Simulation summary

With revTPSS, we obtain for hexagonal Hf3GeC2 (P6_3/mmc, hexagonal) a calculated bandgap of 0.00 eV.
With DFT (r2SCAN), we obtain for Zr5FeAu2 (P4mm) a ΔE_f of -0.33 eV/atom.
Calculations on orthorhombic barium calcium magnesium telluride BaCaMgTe3 (Cmcm, orthorhombic) with DFT (r2SCAN) yield a magnetic moment per atom of 0.00 Bohr magnetons per atom.
Calculations on cubic copper iron oxide Cu3FeO6 (Ia-3, cubic) with r2SCAN+U yield a maximum magnetic moment on an individual atom of 3.51 Bohr magnetons, a magnetization of 0.58 T, an absolute spin polarisation at the Fermi level of 100 % and an E(lowest non-FM order) − E(FM) of 9 meV per magnetic atom.
With HSEsol, we obtain for rhombohedral rubidium platinum sulfide RbPt2S3 (R-3m, rhombohedral) a ΔE_f of -0.85 eV/atom.
Calculations on Mn2GaAl(AsO4)4 (C2) with hybrid DFT (HSE06) (remark: the magnetic order is undecided) yield a maximum magnetic moment on an individual atom of 3.20 Bohr magnetons, a magnetization of 0.25 T and an E(lowest non-FM order) − E(FM) of 0.0 meV per magnetic atom.
Calculations on a (110)-oriented surface of double perovskite Cs2NaBiBr6 with DFT (r2SCAN) yield a γ_surf of 0.16 J m⁻².
With DFT (r2SCAN), we obtain for trigonal Sr3WCr2MnCu2 (P-3m1, trigonal) a ΔE_f of 0.08 eV/atom.
With r2SCAN+rVV10, we obtain for Sb2SiS6 (C2/c) a volume of 25.6 Å3/atom.
Calculations on rhombohedral nickel iron aluminum sulfide NiFeAl2S5 (R3m, rhombohedral) with r2SCAN+rVV10 yield a volume of 16.9 Å3/atom.
Calculations on tetragonal vanadium oxide V2O5 (I-42d, tetragonal) with r2SCAN+rVV10 yield a signed distance to the hull of all other phases (positive above) of 454 meV per atom.
With HSE06, with r2SCAN's spin-orbit correction, we obtain for Ba2AsI (R-3m) (light: lamp, lifetime: 1, gap: HSE06, bands: semilocal) a calculated absorber band gap in the cell of 1.87 eV.
Calculations on the (22-3) surface of Li2Hf2IrPtAlSn (Cc) with DFT (r2SCAN) (remark: may be polar) yield a γ_surf of 1.79 J m⁻².
Calculations on a (4-3-11)-oriented surface of rhombohedral Rh2Te6O15 (R-3, rhombohedral) with r2SCAN+rVV10 (remark: may be polar) yield a γ_surf of 0.87 J m⁻².
With r2SCAN+rVV10, we obtain for orthorhombic rhodium vanadium oxide Rh5V3O16 (Cmmm, orthorhombic) (remark: the magnetic order is undecided) a maximum magnetic moment on an individual atom of 0.36 Bohr magnetons, a magnetization of 0.04 T, an absolute spin polarisation at the Fermi level of 30 % and an E(lowest non-FM order) − E(FM) of 2 meV per magnetic atom.
With HSE06 fit to orders, we obtain for Ba2Fe3O6(O2) (I222) (transition: Néel) a T_N^MF (HSE06, energy mapping) of 1271 K, a Weiss temperature θ from exchange constants fitted to HSE06 spin-configuration energies of -1478 K, a magnon bandwidth from HSE06 energy mapping of 150 meV and a spin-wave velocity (HSE06, total-energy mapping) of 41.2 km/s.